Computed values

SevenNet-l3i5 (machine-learned potential) run on lanthanum aluminum oxide La3AlO (Cmcm) finished: Voigt–Reuss–Hill shear modulus = 19.72 GPa, modulus of elasticity (Hill average) = 53.81 GPa, Hill-averaged Poisson ratio = 0.364, longitudinal sound speed in the polycrystalline material = 3.924 km/s, transverse elastic wave velocity in the polycrystal = 1.813 km/s, elastic-constant Debye temperature TD = 206.7 K
SevenNet-0 (machine-learned potential) run on magnesium cadmium zinc selenide Mg2CdZn2Se5 (R3m) finished: Voigt–Reuss–Hill shear modulus = 16.03 GPa, modulus of elasticity (Hill average) = 43.32 GPa, C11 = 74.26 GPa, C12 = 36.77 GPa, C13 = 31.53 GPa, C33 = 87.95 GPa